r²SCAN+U run on monoclinic Ba2MoNdO6 in C2/m finished: electrons per atom (filled shells, O 2p) = 5.0, band centre from the valence band top (filled shells, O 2p) = -3.27 eV
r2SCAN run on trigonal CsNpO8P2 in P-3 finished: nearest neighbours (P–O) = 1.48 Å, nearest neighbours (Np–O) = 2.14 Å, nearest neighbours (Cs–O) = 3.22 Å
r²SCAN+rVV10 run on tetragonal CdGeK2Se4 in I-42m finished: electron density of states mass = 0.47 m_e, effective density of conduction states at 300 K = 8.1e+18 per cm³, distance to the next conduction band = 2.09 eV, hole mass = 1.1 m_e, hole density of states mass = 3.4 m_e, effective density of valence states at 300 K = 1.6e+20 per cm³
r2SCAN run on monoclinic AgHfO5P in C2/c finished: bulk modulus = 102 GPa
r2SCAN run on monoclinic IrSn3Sr3 in C2/m finished: elastic constant (C11) = 69.9 GPa, elastic constant (C12) = 27.5 GPa, elastic constant (C13) = 27.8 GPa, elastic constant (C22) = 85.3 GPa, elastic constant (C23) = 35.1 GPa, elastic constant (C33) = 83.9 GPa
r²SCAN+U run on tetragonal CrGaO6W in P4_2nm finished: field gradient Vzz (Ga) = -0.97 ×10²¹ V/m², field gradient's asymmetry (Ga) = 0.10, quadrupole coupling size (Ga) = 4.02 MHz, highest NQR line (Ga) = 2.02 MHz, field gradient Vzz (Cr) = -0.67 ×10²¹ V/m², field gradient's asymmetry (Cr) = 0.67
r²SCAN+rVV10 run on rhombohedral CF3Sc3 in R-3 finished: wavelength (dip in reflectance) = 610 nm, reflectance (dip in reflectance) = 18 %
r²SCAN+rVV10 run on trigonal Br2Pu in P-3m1 finished: electrons per atom (filled shells, Pu 6d) = 1.9, electrons per atom (filled shells, Pu 5f) = 5.7, band centre from the Fermi level (filled shells, Pu 5f) = -1.16 eV, electrons per atom (filled shells, Br 4p) = 5.1, band centre from the Fermi level (filled shells, Br 4p) = -4.84 eV
r2SCAN run on monoclinic Cr2O8PaTl in C2/m finished: electrons per atom (filled shells, Tl 6s) = 1.9, band centre from the valence band top (filled shells, Tl 6s) = -4.27 eV, electrons per atom (filled shells, Tl 6p) = 0.4, band centre from the valence band top (filled shells, Tl 6p) = -4.70 eV, electrons per atom (filled shells, Cr 3d) = 3.9, band centre from the valence band top (filled shells, Cr 3d) = -5.02 eV
r2SCAN run on monoclinic Al2Ga5Mg4 in P2/m finished: colour CIELAB (L*) = 94, colour CIELAB (a*) = -1, colour CIELAB (b*) = 5, colour CIELAB (C*) = 5
r2SCAN run on orthorhombic ordered Hf0.125Zr0.625Ti0.25 in Immm finished: states at the Fermi level per eV per atom of its element (Hf 5d) = 1.20, states at the Fermi level per eV per atom of its element (Zr 4d) = 0.82, states at the Fermi level per eV per atom of its element (Ti 3d) = 1.09
r2SCAN run on orthorhombic CoFeGe2Mg2 in Ibam finished: plasma frequency = 2.18 eV, rms Fermi velocity = 3.40 ×10⁵ m/s, resistivity times mean free path = 37.4 ×10⁻¹⁶ Ω m², lowest plasma frequency = 1.75 eV, highest plasma frequency = 2.41 eV, resistivity times mean free path along best axis = 30.1 ×10⁻¹⁶ Ω m²
r2SCAN run on Ni2RhCu5 in C2/m finished: mean Bader basin volume (Ni) = 11.2 Å³, mean Bader basin volume (Rh) = 15.0 Å³, mean Bader basin volume (Cu) = 11.0 Å³
r²SCAN+rVV10 run on monoclinic AuBa12Pt5 in C2/m finished: states at the Fermi level = 0.54 per eV per atom
r²SCAN+rVV10 run on triclinic AuClS in P-1 finished: electron mass (at 16° from the normal to the ac plane) = 0.16 m_e, electron mass (at 18° from c) = 0.33 m_e, electron mass (at 20° from [1−1−1]) = 2.5 m_e
r²SCAN + SOC run on orthorhombic AlNaP2Rb2 in Ibam finished: valence spin splitting = 0.00 meV, valence spin splitting coefficient α = 0.00 eV Å, conduction spin splitting = 0.00 meV, conduction spin splitting coefficient α = 0.00 eV Å